DFT results

| formula | system | functional | remark | result |
|---|---|---|---|---|
| cyclo[C(CH₂)CHCHCHCH]* on Rh(111) | - | rev-vdW-DF2 | - | zero-point energy change on adsorption 0.01 eV; net Bader charge on the adsorbate -0.18 e; work function change on adsorption (one adsorbate per 1.01 nm²) -0.95 eV; highest harmonic wavenumber of the adsorbate 3095 cm-1 |
| hydroxylated bixbyite In2O3(111), with 3.4 bridging OH per nm², after replacing 3.4 OH per nm² by Br | removal of one surface atom as InBr3(g), 1.78 nm² cell | HSE06//r²SCAN+rVV10 | not checked against measurements; an upper bound | removal energy (at the easiest site found, with any ligands taken from the surface) 4.30 eV |